Simulation summary

## Cu2Ti2O5 in P-1, (111) surface
r2SCAN results
E_surf: 0.49 J/m²

## BeGa2GeAs4 in I-42m, (110) surface
r2SCAN results
E_surf: 0.81 J/m²

## Ti₂Ge₃As in Amm2, orthorhombic, (100) face
r2SCAN results
E_surf: 0.69 J/m²

## SnO(SO4) in P4122, (201) surface
r2SCAN results
remark: perhaps lowered by a distortion
E_surf: 0.79 J/m²

## Sc₃Ge₆SbTe₁₂ in P1̄, triclinic, (101̄) face
r2SCAN+rVV10 results
E_surf: 0.39 J/m²

## TaW₂Mo in Immm, orthorhombic, (110) face
r2SCAN results
E_surf: 3.53 J/m²

## Li₂Hg₃Cd₆SnTe₄Se₈ in P4̄, tetragonal, (103) face
r2SCAN+rVV10 results
E_surf: 0.42 J/m²

## LaCu4Ag in F-43m, (111) surface, another cut
r2SCAN results
E_surf: 1.28 J/m²